{"compound": "Ni2Si2Zr", "space_group": "I4/mmm", "system": "Sn replacing Ni, on 1 of 10 sublattice sites", "method": "HSE", "D(E) averaged from about 0.4 eV below to about 0.4 eV above EF [states/eV per atom]": 0.292}
{"compound": "HgO6PdRh2", "space_group": "Cmmm", "system": "Cl replacing O (2-fold site), on 1 of 18 sublattice sites", "method": "LDA", "D(E) averaged from about 0.4 eV below to about 0.4 eV above EF [states/eV per atom]": 0.621}
{"compound": "In6GaTe4Se3", "space_group": "Cm", "system": "S substituting for Se (site 3 of 3), 1 in 9", "method": "MS0", "D(E) averaged from about 0.4 eV below to about 0.4 eV above EF [states/eV per atom]": 0.391}
{"compound": "CuPt7", "space_group": "Fm-3m", "system": "Pb replacing Pt (next to 2 Cu and 10 Pt), 14.3% Pb-doped", "method": "mBEEF", "D(E) averaged from about 0.4 eV below to about 0.4 eV above EF [states/eV per atom]": 0.659}
{"compound": "CTaTi3", "space_group": "C2/m", "method": "r2SCAN+rVV10", "D(E) averaged from about 0.4 eV below to about 0.4 eV above EF [states/eV per atom]": 0.877}
{"compound": "Ag9SrZn3", "space_group": "C2/m", "method": "GGA-PBEsol", "remark": "doubtful: it relaxed to a cell whose proportions differ from the given one's by over 8%", "D(E) averaged from about 0.4 eV below to about 0.4 eV above EF [states/eV per atom]": 0.339}
{"compound": "CNbSnTi", "space_group": "P-6m2", "system": "neutral C vacancy, 32-site supercell", "method": "GGA-PBEsol", "D(E) averaged from about 0.4 eV below to about 0.4 eV above EF [states/eV per atom]": 0.590}
{"compound": "CuSi3Sr", "space_group": "I4mm", "system": "In replacing Si (5-fold site), on 1 of 27 sublattice sites", "method": "r2SCAN+D3(BJ)-ATM", "D(E) averaged from about 0.4 eV below to about 0.4 eV above EF [states/eV per atom]": 0.205}
{"compound": "YRuIrSi2", "space_group": "I-4m2", "method": "r2SCAN+D3(BJ)", "D(E) averaged from about 0.4 eV below to about 0.4 eV above EF [states/eV per atom]": 0.322}
{"compound": "fcc Fe", "space_group": "Fm-3m", "method": "r2SCAN+rVV10", "D(E) averaged from about 0.4 eV below to about 0.4 eV above EF [states/eV per atom]": 0.862, "spin polarisation in the vicinity of the Fermi level [%]": -65.78, "largest local spin magnetic moment μ_spin [μB]": 2.912, "lab value": "ordered moment 0.7 μB (γ (fcc), for Fe, approximate, metastable γ-Fe at low temperature)"}
{"compound": "CrB-type tantalum monoboride", "method": "HSE", "D(E) averaged from about 0.4 eV below to about 0.4 eV above EF [states/eV per atom]": 0.178}
{"compound": "InNScZr2", "space_group": "P4/mmm", "system": "neutral Sc vacancy, 30-site supercell", "method": "GGA-PBEsol", "D(E) averaged from about 0.4 eV below to about 0.4 eV above EF [states/eV per atom]": 0.589}
{"compound": "MoSi3Ti4", "space_group": "Cmmm", "system": "neutral Si vacancy (next to 1 Mo, 3 Si and 8 Ti), 32-site supercell", "method": "GGA-PBEsol", "D(E) averaged from about 0.4 eV below to about 0.4 eV above EF [states/eV per atom]": 0.791}
{"compound": "IrMgPtZn", "space_group": "F-43m", "system": "neutral Mg-on-Ir antisite defect, 32-site supercell", "method": "r²SCAN", "D(E) averaged from about 0.4 eV below to about 0.4 eV above EF [states/eV per atom]": 0.219}
{"compound": "BaSrRhGe", "space_group": "R3m", "system": "Hf substituting for Sr, 1 in 7", "method": "HSE", "D(E) averaged from about 0.4 eV below to about 0.4 eV above EF [states/eV per atom]": 0.717}
{"compound": "NbS8Ta2W", "space_group": "Pmm2", "system": "neutral W-on-Ta antisite defect (site 2 of 2), 24-site supercell", "method": "HISS", "D(E) averaged from about 0.4 eV below to about 0.4 eV above EF [states/eV per atom]": 0.334}
{"compound": "Z-phase CrNNb", "system": "Hf replacing Nb, on 1 of 8 sublattice sites", "method": "SOGGA", "D(E) averaged from about 0.4 eV below to about 0.4 eV above EF [states/eV per atom]": 0.383}
{"compound": "Al3Cu3Ni2", "space_group": "P-62m", "method": "WC", "D(E) averaged from about 0.4 eV below to about 0.4 eV above EF [states/eV per atom]": 0.297}
{"compound": "Al3As5Ga3N", "space_group": "Pm", "system": "neutral Ga vacancy (site 3 of 3), 24-site supercell", "method": "HSE", "D(E) averaged from about 0.4 eV below to about 0.4 eV above EF [states/eV per atom]": 0.259}
{"compound": "C2In2TaTi3", "space_group": "P3m1", "system": "W replacing Ta, on 1 of 4 sublattice sites", "method": "HSE", "D(E) averaged from about 0.4 eV below to about 0.4 eV above EF [states/eV per atom]": 0.237}
{"compound": "BaMgGa4", "space_group": "P6/mmm", "method": "HSE", "D(E) averaged from about 0.4 eV below to about 0.4 eV above EF [states/eV per atom]": 0.382}
{"compound": "Rb8Pt2As3P", "space_group": "Cm", "method": "WC", "D(E) averaged from about 0.4 eV below to about 0.4 eV above EF [states/eV per atom]": 0.699}
{"compound": "SnPtSSe3", "space_group": "P3m1", "method": "r2SCAN+rVV10", "D(E) averaged from about 0.4 eV below to about 0.4 eV above EF [states/eV per atom]": 0.064}
{"compound": "Ge4Mo2Si2W", "space_group": "Fmm2", "system": "C replacing Ge (next to 4 Ge, 2 Mo, 1 Si and 3 W), 25% C-doped", "method": "AM05", "D(E) averaged from about 0.4 eV below to about 0.4 eV above EF [states/eV per atom]": 0.382}
{"compound": "GaNiPdSc", "space_group": "F-43m", "method": "r²SCAN", "D(E) averaged from about 0.4 eV below to about 0.4 eV above EF [states/eV per atom]": 0.565}
{"compound": "Ga3Sr3Zn8", "space_group": "P-1", "system": "neutral Zn vacancy (9-fold site), 28-site supercell", "method": "r²SCAN", "D(E) averaged from about 0.4 eV below to about 0.4 eV above EF [states/eV per atom]": 0.385}
{"compound": "MgAu5Cu4", "space_group": "P4/mmm", "method": "r2SCAN-L", "D(E) averaged from about 0.4 eV below to about 0.4 eV above EF [states/eV per atom]": 0.283}
{"compound": "AuSbSn3", "space_group": "P1", "system": "neutral native Sn interstitial, 30-site supercell", "method": "GGA-PBEsol", "D(E) averaged from about 0.4 eV below to about 0.4 eV above EF [states/eV per atom]": 0.456}
{"compound": "La5TeZn2", "space_group": "I4/mcm", "method": "GGA-PBEsol", "D(E) averaged from about 0.4 eV below to about 0.4 eV above EF [states/eV per atom]": 1.242}
{"compound": "Ag3In6Sr2", "space_group": "P31m", "system": "neutral H interstitial, 33-site supercell", "method": "HISS", "D(E) averaged from about 0.4 eV below to about 0.4 eV above EF [states/eV per atom]": 0.324}
{"compound": "Ge2Rh5Si", "space_group": "Pbam", "method": "r²SCAN", "D(E) averaged from about 0.4 eV below to about 0.4 eV above EF [states/eV per atom]": 0.490}
{"compound": "In3Sn5", "space_group": "Pmmm", "method": "HSE", "D(E) averaged from about 0.4 eV below to about 0.4 eV above EF [states/eV per atom]": 0.453}